First-principles data

self-trapped holes (peroxide, charge state +2) in amorphous Ga-Zn-O (Ga:Zn = 1:5), on atoms up to a few Å from an O site at the VB top, whose original bonds to Zn measured 1.89, 1.90 and 1.92 Å, Fermi level at the CB bottom, compared with the defect-free film
functional: DFT-r2SCAN
remark: a learned potential made the glass; not checked against measurements, and a related check on crystals missed; one site in one model; the holes would rather be in the valence band
charged-state formation energy (q = +2): 3.29 eV